Computed values

We ran HSE06 on r2SCAN geometries on a Ga atom (bonded to 5 O; 2.87 Å from the defect) at an O vacancy holding one H (charge +1; as H on metal; the missing O was bonded to 3 Ga; nearest metals Ga at 1.7 Å, Ga at 1.9 Å, Ga at 2.8 Å, Ga at 2.9 Å and Ga at 3.2 Å) in amorphous Ga2O3 (remark: such values missed their lab check; a learned potential made the glass) and found that its C_Q(⁷¹Ga) is -17.3 MHz. We ran HSE06 on r2SCAN geometries on a Ga atom (bonded to 4 O; 3.25 Å from the defect) at interstitial H (charge -1; as a hydroxyl; nearest metals Ga at 2.5 Å, In at 2.7 Å, Ga at 3.1 Å, In at 3.2 Å and Ga at 3.2 Å) in amorphous In-Ga oxide (In:Ga = 1:2) (remark: such values missed their lab check; a learned potential made the glass; the structure isn't a minimum in HSE06; metals trap two of the electrons, and in HSE06 such forms are almost never as stable as charge +1; includes a lasting rearrangement of the glass; the sign means little, as η is near 1) and found that its C_Q(⁷¹Ga) is -13.4 MHz. We ran LAK on r2SCAN geometries on a Ga atom (neighbours O at 1.84, 1.92 and 2.02 Å; H at 1.58 Å; nearest metal Ga at 2.89 Å; 1.58 Å from the defect) at an O vacancy holding one H (charge -1; as H on metal; the missing O was bonded to 3 Ga; nearest metals Ga at 2.0 Å, Ga at 2.2 Å, Ga at 2.2 Å, Ga at 3.4 Å and In at 3.5 Å) in a-In-Ga-O (cation ratio In:Ga = 1:5) (remark: such values missed their lab check; a learned potential made the glass; it may ionize in a larger cell; metals trap two of the electrons, and in HSE06 such forms are almost never as stable as charge +1) and found that its C_Q(⁷¹Ga) is 25.4 MHz and its electric-field-gradient (EFG) asymmetry η is 0.41. We ran LAK on r2SCAN geometries on a Ga atom (neighbours O at 1.82, 1.87 and 1.94 Å; H at 1.57 Å; nearest metal Ga at 3.14 Å; 1.57 Å from the defect) at an O vacancy holding two H (charge +2; as one H on metal and a hydroxyl; the missing O was bonded to 2 Ga and 1 Zn; nearest metals Ga at 1.9 Å, Ga at 2.2 Å, Zn at 2.6 Å, Ga at 3.0 Å and Ga at 3.6 Å) in amorphous In-Ga-Zn oxide (In:Ga:Zn = 1:4:1) (remark: such values missed their lab check; a learned potential made the glass; the sign means little, as η is near 1) and found that its C_Q(⁷¹Ga) is -23.1 MHz and its electric-field-gradient (EFG) asymmetry η is 0.91.